Computed values

Compound & Functional & Remark & Result \\
\hline
amorphous tin-zinc oxide with a cation ratio of Sn:Zn = 1:1 & r²SCAN & a learned potential made the glass; not checked against measurements & fraction of Sn with CN = 5 23 %; fraction of Sn with CN = 6 75 %; fraction of Sn with CN = 7 2 % \\
amorphous quaternary Al-Sn-Zn-O oxide, Al:Sn:Zn = 1:2:4 by atom count & r²SCAN & a learned potential made the glass; not checked against measurements & fraction of Sn with CN = 5 29 %; fraction of Sn with CN = 6 70 %; fraction of Sn with CN = 7 1 % \\
amorphous quaternary In-Sn-Zn-O oxide, In:Sn:Zn = 1:1:1 by atom count & r²SCAN & a learned potential made the glass; not checked against measurements & fraction of Sn with CN = 5 17 %; fraction of Sn with CN = 6 83 % \\